DFT results

We ran rev-vdW-DF2//r2SCAN+rVV10 on B(NMe2)3 adsorbed on α-cristobalite SiO2(101) with 4.9 single silanols per nm² (coverage 0.61 per nm², intact) (remark: the same calculation in r2SCAN+rVV10 missed its lab check) and found that its adsorption energy (negative if bound) is -0.70 eV. When W(NtBu)2(NMe2)2 adsorbed on Si(111), with one CH3 on each top Si atom (molecular adsorption, coverage 0.65 nm⁻²) is calculated with HSE06-D3//r2SCAN+rVV10 (remark: not checked against measurements), the adsorption energy (negative if bound) is -0.69 eV. When HBr adsorbed on amorphous Al2O3 with 7.2 F per nm² (coverage 0.90 per nm², intact) is calculated with ωB97M-V//r2SCAN+rVV10 (remark: not checked against measurements; one small patch, and a learned potential made the glass; the surface is metastable, as it has a lower form; a bond of the surface opens), the adsorption energy (negative if bound) is -0.56 eV. When AlCl3 on chlorinated monoclinic HfO2(-111) with 2.3 terminal and 6.9 bridging Cl per nm² (molecular adsorption, coverage 0.76 nm⁻²) is calculated with HSE06-D3//r2SCAN+rVV10 (remark: not checked against measurements; counts from the monomer, though the vapour can be largely dimers), the adsorption energy (negative if bound) is -1.19 eV. When Mo(PhEt)2 adsorbed on Mo(321) (PhEt: ethylbenzene) is calculated with r2SCAN+rVV10//rev-vdW-DF2 (remark: the same calculation in rev-vdW-DF2 missed its lab check), the adsorption energy (negative if bound) is -6.38 eV and the formation energy (against Mo(s), CH4(g) and H2(g)) is 12.10 eV. We ran r2SCAN+rVV10//rev-vdW-DF2 on CH3CH2CH2CH3 on Ru(0001) (remark: the same calculation in rev-vdW-DF2 missed its lab check) and found that its adsorption energy (negative if bound) is -0.70 eV and its formation energy (against CH4(g) and H2(g)) is 1.51 eV.